DFT results

rhombohedral Sn2ZrS6 in R-3 / DFT (LDA) / C44 11.58 GPa / isotropic Poisson ratio (VRH) 0.269
monoclinic GaB3Sb2As2 in Cm, +1% [010] uniaxial strain / PET-OMAD-S (machine-learned potential) (remark: without LO-TO splitting) / highest-frequency Γ mode without LO–TO splitting 626 1/cm